Simulation summary

Calculations on Sc2Ni2In (P4/mbm) with DFT (r2SCAN) yield a spectral position of the reflectivity minimum of 490 nm and a dip reflectivity R_dip of 51 %.